First-principles data

Calculations on ScInN2 [No. 59] with PET-OMAD-S (machine-learned potential) yield a min. optical phonon freq. at Γ (imag. as negative) of 115.1 cm-1, a lattice thermal conductivity at 300 K, averaged over x, y and z of 10.16 W/mK and a κ_l,avg (300 K, no isotope scattering) of 10.16 W/mK.
With SevenNet-0 (machine-learned potential), we obtain for TiWSi2 [No. 31] a min. optical phonon freq. at Γ (imag. as negative) of 64.70 cm-1.
Calculations on Cu6MgAl [No. 225] with PBEsol yield a min. optical phonon freq. at Γ (imag. as negative) of 90.16 cm-1.
Calculations on SrB2SiS6 [P1] (on the lattice of BaB2SiS6) with r²SCAN yield a min. optical phonon freq. at Γ (imag. as negative) of 66.57 cm-1, a one-third of the trace of the high-frequency dielectric tensor of 5.303 and an orientationally averaged refractive index in the long-wavelength limit of 2.303.
With PET-MAD-S 1.6 (machine-learned potential), we obtain for In6AlAs6Sb [No. 160] (at 1 GPa) a min. optical phonon freq. at Γ (imag. as negative) of 23.57 cm-1.
Calculations on Rh4AgLi [No. 47] with r²SCAN yield a min. optical phonon freq. at Γ (imag. as negative) of 73.66 cm-1.
With PBEsol, we obtain for CsTl2NbSe4 [No. 121] (on the lattice of RbTl2NbSe4) a min. optical phonon freq. at Γ (imag. as negative) of 22.42 cm-1, a one-third of the trace of the high-frequency dielectric tensor of 7.246, an orientationally averaged refractive index in the long-wavelength limit of 2.692 and a refractive index difference n_e − n_o of -0.456.
With r²SCAN, we obtain for Nb2Os3Sn2 [No. 160] a min. optical phonon freq. at Γ (imag. as negative) of 101.8 cm-1.